Computed values

wurtzite CoO(0001) with 5.7 bridging OH per nm² (a model of cobalt's native oxide) versus methylated amorphous SiO2 (a model of SiOCH), with 2.8 Si-CH3 and 1.4 OH per nm², initial uptake of bis(ethylcyclopentadienyl)ruthenium after the inhibitor aniline (100 Pa; a layer with a one-molecule gap in each cell wherever it stays), p_precursor = 10 Pa | transition-state theory on HSE06-D3(BJ)//r2SCAN+rVV10 (no better than guessing on published processes) (remark: r2SCAN+rVV10 missed its lab check on sticking probabilities; first steps on ideal surfaces, not a film's selectivity; one patch of a glass that a learned potential made; the limits are for a further step that takes 1 s or no time; the slab may have a lower form; this approach missed its lab check on selectivity; uptake on SiOCH is rough; uptake on oxidised Co is rough) | lower limit of log10 of the uptake rate on oxidised Co over that on SiOCH (150 °C): -2.8 | upper limit of log10 of the uptake rate on oxidised Co over that on SiOCH (150 °C): 0.5